Y2BiPS2 (P-4m2); PET-OMat-S (machine-learned potential); energy relative to the composition-weighted average of YBiS and YPS in their P4/nmm forms: -24.08 meV atom⁻¹